Computed values

* Co3 Mn3 Ni2 Pt2 (space group P4mm): PBEsol density of states N(E) averaged over approximately EF ± 0.2 eV 1.217 states/eV per atom, spin polarization P close to the Fermi level 12.95 %, maximum spin magnetic moment on a single atom 2.839 μ_B